DFT results

harmonic transition-state theory on optB88-vdW//rev-vdW-DF2 gives the surface reaction CH$_3$OH(ads) → CH$_3$(ads) + OH(ads) on CH$_2$CHCH$_2$-covered Mo(110) (2.7 CH$_2$CHCH$_2$ per nm²) (in-plane cell area 1.12 nm²) (remark: the same calculation in rev-vdW-DF2 missed its lab check on clean surfaces' barriers; only an estimate, as no saddle converged) a log10 of the forward rate constant in s⁻¹ (200 °C) of 6.7, a log10 of the forward rate constant in s⁻¹ (300 °C) of 8.0, a log10 of the forward rate constant in s⁻¹ (400 °C) of 9.0 and a log10 of the backward rate constant in s⁻¹ (300 °C, per site at unit coverages) of -7.4.